{"compound": "AcFe2Cl8", "space_group": "No. 2", "method": "r2SCAN+U+rVV10", "VB effective density of states at room temperature [per cm³]": 5.1e+20, "ΔE to next VB (same spin) [eV]": 0.22, "depth of the opposite-spin valence-band top below the VBM [eV]": 0.54}